When a free-standing (101) slab of polar orthorhombic (Pca21) Hf₀.₅Zr₀.₅O₂ with 8 cation layers (polar axis c, Hf and Zr in alternate planes, at -3% biaxial strain, bare, faces named by its polarization as cut) is calculated with r²SCAN+rVV10 (remark: not checked against measurements; the film left that phase as it relaxed, and what it became depends on the search), the avg. bond length (cation layer no. 7 from the +P surface) is 2.095 Å and the avg. bond length (cation layer no. 8 from the +P surface) is 2.055 Å.
When a free-standing (101) slab of polar orthorhombic (Pca21) HfO₂ with 12 cation layers (polar along c, 1×2 lateral cell, O²⁻ excess on the positive face and equal deficit on the negative face, each 1 per 73 Å²) is calculated with r²SCAN+rVV10 (remark: not checked against measurements), the avg. bond length (cation layer no. 7 from the +P surface) is 2.131 Å, the avg. bond length (cation layer no. 8 from the +P surface) is 2.130 Å, the avg. bond length (cation layer no. 9 from the +P surface) is 2.131 Å, the avg. bond length (cation layer no. 10 from the +P surface) is 2.130 Å, the avg. bond length (cation layer no. 11 from the +P surface) is 2.115 Å and the avg. bond length (cation layer no. 12 from the +P surface) is 2.061 Å.
When a free-standing (101) slab of polar orthorhombic (Pca21) ZrO₂ with 8 cation layers (ε_biaxial = +3%, 1 OH⁻(ads) on P+ and 1 H⁺(ads) on P− per cell of area 39 Å², polar axis ∥ [001]) is calculated with r²SCAN+rVV10 (remark: not checked against measurements), the avg. bond length (cation layer no. 7 from the +P surface) is 2.157 Å and the avg. bond length (cation layer no. 8 from the +P surface) is 2.076 Å.